Computed values

With r²SCAN, we obtain for Cu (Fm-3m) (under a constant hydrostatic pressure of 8 GPa, in tension along [100], other stresses relaxed, stress and strain counted from the hydrostatic state) (remark: past the first instability in r2SCAN) an effective elastic modulus of the slowest sound wave at tensile strain ε = 10% of -3.1 GPa, an effective elastic modulus of the slowest sound wave at tensile strain ε = 12.5% of -9.4 GPa, an effective elastic modulus of the slowest sound wave at tensile strain ε = 20% of -24.2 GPa and an effective elastic modulus of the slowest sound wave at tensile strain ε = 32.5% of -37.0 GPa.
With r²SCAN, we obtain for MgO (magnesium oxide) (Fm-3m, #225) ([111] tensile deformation with full transverse and shear relaxation) (remark: past the first instability in r2SCAN) an effective elastic modulus of the slowest sound wave at tensile strain ε = 17.5% of -4.7 GPa, an effective elastic modulus of the slowest sound wave at tensile strain ε = 20% of -18.0 GPa, an effective elastic modulus of the slowest sound wave at tensile strain ε = 22.5% of -30.0 GPa and an effective elastic modulus of the slowest sound wave at tensile strain ε = 35% of -70.2 GPa.
Calculations on Rh (rhodium metal) (Fm-3m, #225) (uniaxial strain ⊥ (100), zero transverse strain) with r²SCAN (remark: run without spin, though a magnetic state lies lower at the highest stress; past the first instability in r2SCAN) yield an effective elastic modulus of the slowest sound wave at tensile strain ε = 12% of 67.5 GPa and an effective elastic modulus of the slowest sound wave at tensile strain ε = 18% of 17.8 GPa.
Calculations on W (tungsten) (Im-3m, #229) ((110) biaxial tension, equal in-plane strains, zero out-of-plane normal stress) with r²SCAN yield a minimum acoustic tensor eigenvalue ρv² under 6% biaxial strain of 78.9 GPa and a minimum acoustic tensor eigenvalue ρv² under 8% biaxial strain of 39.7 GPa.